First-principles data

In2AlTe4 in I-42m by PBEsol -> formation energy from the elements -0.25 eV per atom